DFT results

We ran B2GP-PLYP-D3(BJ)//ωB97X-D3(BJ) on the gas-phase dissociative ionization e⁻ + GaMe2(OH) → GaMe2⁺ + OH + 2 e⁻ (remark: not checked against measurements) and found that its thermochemical threshold energy at 0 K is 10.56 eV.

When gaseous AlMe2(SH) (name: dimethyl(sulfanyl)aluminium) is calculated with binary-encounter-Bethe (BEB) theory on Hartree-Fock orbitals with an ωB97M-V threshold (remark: not checked against measurements), the total electron-impact ionization cross section at 70 eV is 12.9 Å², the total electron-impact ionization cross section at 100 eV is 12.2 Å², the total electron-impact ionization cross section at 200 eV is 9.24 Å², the total electron-impact ionization cross section at 500 eV is 5.22 Å² and the total electron-impact ionization cross section at 1000 eV is 3.12 Å².

When Lu8Te (space group P-62m) (r2SCAN structure) is calculated with PBEsol + Boltzmann transport with a constant mean free path (remark: the same calculation in r2SCAN missed its lab check; a component's sign depends on the scattering that is assumed; so anisotropic that a polycrystal's value can lie far from the mean), the ordinary weak-field Hall coefficient at 295 K (negative if electron-like) (field along a) is -3.80 ×10⁻¹⁰ m³/C, the ordinary weak-field Hall coefficient at 295 K (negative if electron-like) (field along c) is -0.526 ×10⁻¹⁰ m³/C and the ordinary weak-field Hall coefficient at 295 K (negative if electron-like) (averaged over directions) is -2.71 ×10⁻¹⁰ m³/C.

We ran transition-state theory on rev-vdW-DF2//r2SCAN+rVV10 on the reaction [C2H3O2]* + MoO2Cl2 → Cl* + [C2H3O2]MoO2Cl* at a full inhibitor layer of acetic acid (bound by AcOH + OH* → C2H3O2* + H2O; 5.4 per nm²), less one molecule per cell, on a-Al2O3 slab with 7.2 surface OH per nm² (1.11 nm² cell, gas at 10 Pa) (remark: not checked against measurements; one patch of a glass that a learned potential made; the product can fall back, so it assumes a further step that takes 1 s; the reference layer relaxed to a lower form; the slab has a lower form; with estimated vibrations) and found that its log10 of the net rate per site in s⁻¹, ignoring competing reactions (250 °C) is -14.4, its log10 of the net rate per site in s⁻¹, ignoring competing reactions (400 °C) is -14.3 and its log10 of the net rate per site in s⁻¹, ignoring competing reactions (550 °C) is -14.2.

When a freestanding 3.98 nm (110) film of Ta (space group Im-3m) (17 atomic layers) is calculated with RPBE on rescaled r2SCAN geometries, the density of states at the Fermi level is 1.30 states/(eV atom).

When the reaction MoOCl4(g) + 6 Si2Cl6(g) + H2(g) → MoSi2(s) + 10 SiCl4(g) + H2O(g) is calculated with ωB97M-V with measured sublimation enthalpies and rev-vdW-DF2's formation energy of the solid (remark: this method missed its lab check), the reaction enthalpy at 298 K is -6.98 eV.

We ran PBEsol ΔSCF on r2SCAN+rVV10 geometries on a surface Ru atom (bonded to 9 Ru, and to N of the adsorbate; 1.2 Å below the adsorbate-free surface's top heavy atom) beside intact adsorbed aniline on Ru(0001)-(2×2) with 0.25 ML of O in hcp sites (coverage 0.99 per nm²) (remark: its lab check passed, but had no case like this) and found that its core-level Ru 3d5/2 binding energy (from the Fermi level, calibrated to one measured line) is 279.73 eV and its core-level Ru 3d5/2 binding-energy shift (relative to the substrate's own line) is -0.26 eV.

When Ga_Si in 3C-SiC (space group F-43m) (charge -1, no free-carrier scattering, 1e20 defects/cm³) is calculated with r2SCAN + T-matrix and Boltzmann transport (remark: this method missed its lab check on dopants that give free carriers; the defect's scattering is probably a little low), the mean phonon-defect scattering rate (2 THz) is 0.20 ns⁻¹, the mean phonon-defect scattering rate (3 THz) is 1.6 ns⁻¹, the mean phonon-defect scattering rate (4 THz) is 9.9 ns⁻¹, the mean phonon-defect scattering rate (6 THz) is 310 ns⁻¹, the mean phonon-defect scattering rate (8 THz) is 86 ns⁻¹ and the mean phonon-defect scattering rate (12 THz) is 63 ns⁻¹.

We ran DD-RSH-CAM on Be_B in Al7 B1 N8 (space group Cm) (an ordered alloy) (remark: a lower state may be missing; this method missed its lab check on levels) and found that its emission width at 300 K (electron capture at charge 0) is 0.72 eV.

We ran B2GP-PLYP-D3(BJ)//ωB97X-D3(BJ) on the gas-phase dissociative ionization e⁻ + SiH(NEt2) → SiH + NEt2⁺ (rearranged) + 2 e⁻ (remark: not checked against measurements) and found that its thermochemical threshold energy at 0 K is 9.10 eV.

When a W atom (bonded to 3 O at 2.15 to 2.49 Å and 8 W at 2.64 to 3.39 Å; 0.3 Å outside the electrode's outer plane) in a stack of a-HfO2 between two W(110) contacts (6.2 extra O/nm²) is calculated with r2SCAN (remark: one small model of the interface; the stack has a lower, rebuilt form), the Bader charge of W (ground state) is 0.74 e.

When the ligand transfer F* + HCOOH → HCOO* + HF, which hands HCOO to a top Hf atom (originally bonded to 5 F and 3 O) on fluorinated (-111)-oriented slab of monoclinic HfO2 with 18.3 × 10¹⁴ fluorine atoms per cm² (1.31 nm² cell) is calculated with RPBE//r2SCAN+rVV10 (remark: not checked against measurements; the starting site has a lower form; the surface is metastable, as it has a lower form), the adsorption energy before reaction (negative if bound) is -0.20 eV, the reaction energy (from the separated reactants to the adsorbed products, before desorption) is 1.38 eV and the reaction energy (from the separated reactants to the separated products, in the surface's lowest form found) is -0.06 eV.

We ran HSE06 on r2SCAN geometries on an O atom (bonded to 2 In and 1 Zn at 1.93 to 2.13 Å) in a-InZnO (In:Zn = 5:1) (defect-free, quenched sample 1) (remark: such values missed their lab check; a learned potential made the glass) and found that its quadrupole coupling C_Q of ¹⁷O is 5.20 MHz.

We ran transition-state theory on rev-vdW-DF2//r2SCAN+rVV10 on the reaction O-Hf(C5H5)(NMe2)2* + H2O → O-Hf(C5H5)(NMe2)(OH)* + HNMe2 (co-reactant's ligand exchange; following O-H* + HfCp(NMe2)3 → O-Hf(C5H5)(NMe2)2* + HNMe2; the grafted Hf is bonded to one O of the surface) on amorphous Ta2O5 with an areal OH density of 4.7 groups/nm² (1.27 nm² cell) (remark: r2SCAN+rVV10 missed its lab check on barriers; a higher saddle may lie on the way; a lower path may exist; one patch of a glass that a learned potential made; the barrier may be largely the molecule's release from another site; the products lie above the transition state) and found that its log10 of the rate of crossing the barrier in s⁻¹ (from the gas at 1 Torr, per free site, 100 °C) is 3.5, its log10 of the rate of crossing the barrier in s⁻¹ (from the gas at 1 Torr, per free site, 200 °C) is 3.1, its log10 of the rate of crossing the barrier in s⁻¹ (from the gas at 1 Torr, per free site, 300 °C) is 2.8, its log10 of the rate of crossing the barrier in s⁻¹ (from the gas at 1 Torr, per free site, 400 °C) is 2.6, its log10 of the rate constant of crossing the barrier in s⁻¹ (from the adsorbed state, 100 °C) is 6.3 and its log10 of the rate constant of crossing the barrier in s⁻¹ (from the adsorbed state, 200 °C) is 7.6.

When the gas-phase reaction TaCl3(NMe2)2 → TaCl2(NMe2)2 + Cl is calculated with ωB97M-V//PBE0-D3(BJ), the bond dissociation enthalpy at 298 K is 369.7 kJ/mol, the Gibbs energy of reaction at 298 K and 1 bar is 330 kJ/mol, the Gibbs energy of reaction at 500 K and 1 bar is 303 kJ/mol and the Gibbs energy of reaction at 700 K and 1 bar is 276 kJ/mol.

When a-Al2O3/a-In3GaZn2O8 interface with a nearby oxygen vacancy (6.8 Å into the amorphous In3GaZn2O8 from interface 1, at a site bonded to 1 Ga + 1 In + 2 Zn) is calculated with HISS (remark: one site in one model; the glass itself may hold the carrier; includes a wider rearrangement of the stack; not converged with the cell's size; an unsure charge correction; a lower structure may be missing; the same calculation in HSE06 missed its lab check), the transition level above valence band of amorphous In3GaZn2O8 (+2/0) is 2.87 eV.